We ran r2SCAN on CaLaAuGe [F-43m] and found that its interband ε2 (3 eV) is 8.2 and its interband ε2 (5 eV) is 5.8.
We ran r2SCAN on TiNbCP [P-6m2] and found that its interband ε2 (0.5 eV) is 63, its interband ε2 (0.75 eV) is 47, its interband ε2 (1 eV) is 41, its interband ε2 (1.25 eV) is 33, its interband ε2 (1.5 eV) is 30 and its interband ε2 (2 eV) is 22.
When Ti2Nb2VB6 [Cmmm] is calculated with r2SCAN, the interband ε2 (0.5 eV) is 53, the interband ε2 (0.75 eV) is 49, the interband ε2 (1 eV) is 36, the interband ε2 (1.25 eV) is 32, the interband ε2 (1.5 eV) is 32 and the interband ε2 (2 eV) is 23.
We ran r2SCAN on VRhZn [P4/nmm] and found that its interband ε2 (0.5 eV) is 38, its interband ε2 (0.75 eV) is 40, its interband ε2 (1 eV) is 50, its interband ε2 (1.25 eV) is 48, its interband ε2 (1.5 eV) is 42 and its interband ε2 (2 eV) is 35.
We ran r2SCAN on AgGa [P-6m2] and found that its interband ε2 (3 eV) is 9.1 and its interband ε2 (5 eV) is 3.0.
We ran r2SCAN on Sc4AgAu2Zn [R-3m] and found that its interband ε2 (3 eV) is 8.5 and its interband ε2 (5 eV) is 6.7.
We ran r2SCAN on SrCoIrP2 [I-4m2] and found that its interband ε2 (0.5 eV) is 19, its interband ε2 (0.75 eV) is 15, its interband ε2 (1 eV) is 20, its interband ε2 (1.25 eV) is 19, its interband ε2 (1.5 eV) is 17 and its interband ε2 (2 eV) is 12.
We ran r2SCAN on PaNiAs [P-6m2] and found that its interband ε2 (0.5 eV) is 60, its interband ε2 (0.75 eV) is 49, its interband ε2 (1 eV) is 30, its interband ε2 (1.25 eV) is 29, its interband ε2 (1.5 eV) is 17 and its interband ε2 (2 eV) is 23.
We ran r2SCAN on YIr3B [Pm-3m] and found that its interband ε2 (3 eV) is 19 and its interband ε2 (5 eV) is 12.
We ran r2SCAN on Au3Sn2Sb [C2/c] and found that its interband ε2 (0.5 eV) is 57, its interband ε2 (0.75 eV) is 47, its interband ε2 (1 eV) is 41, its interband ε2 (1.25 eV) is 35, its interband ε2 (1.5 eV) is 33 and its interband ε2 (2 eV) is 20.
When MgAuAl4Ge2 [R-3m] is calculated with r2SCAN, the interband ε2 (0.5 eV) is 21, the interband ε2 (0.75 eV) is 19, the interband ε2 (1 eV) is 11, the interband ε2 (1.25 eV) is 9.1, the interband ε2 (1.5 eV) is 10 and the interband ε2 (2 eV) is 13.
When Hf6Ni2N [C2/m] is calculated with r2SCAN, the interband ε2 (0.5 eV) is 61, the interband ε2 (0.75 eV) is 46, the interband ε2 (1 eV) is 38, the interband ε2 (1.25 eV) is 30, the interband ε2 (1.5 eV) is 27 and the interband ε2 (2 eV) is 19.